DFT results

Q: What does revTPSS give for Ge2O8SiSn (P2/m, No. 10) (remark: doubtful: it includes the strain energy of another functional's geometry)?
A: The SnSi3O8–SnGe3O8 mixing energy (P2/m endmembers as reference) is 13.52 meV per atom.